At the transition-state theory on ωB97M-V//r2SCAN+rVV10 level, the reaction O-H* + TiCl4 → O-TiCl3* + HCl on methyl-functionalized amorphous SiO2 (model of SiOCH) with 2.8 Si-CH3/nm² and 1.4 OH/nm² (surface cell area 1.45 nm², p = 10 Pa) (remark: not checked against measurements; one patch of a glass that a learned potential made; the slab may have a lower form) shows an EA (Arrhenius) for volatile product desorption at 250 °C of 0.22 eV and a log10(k_des/s⁻¹) of the gaseous product at 250 °C of 12.2. According to transition-state theory on rev-vdW-DF2//r2SCAN+rVV10, the reaction C5H7O2* + H2 → Hacac + H* at a full inhibitor layer of acetylacetone (enol) (bound by Hacac + NH2* → C5H7O2* + NH3; 3.4 per nm²) on a-Si3N4 with 4.3 NH2/nm² and 4.3 NH/nm² (surface cell area 1.16 nm², p = 10 Pa) (remark: r2SCAN+rVV10 missed its lab check on layers' densities and losses; its edge-sharing tetrahedra may be unusually reactive; one patch of a glass that a learned potential made; the slab has a lower form) has an EA (Arrhenius) for volatile product desorption at 250 °C of 0.49 eV and a log10(k_des/s⁻¹) of the gaseous product at 250 °C of 12.4.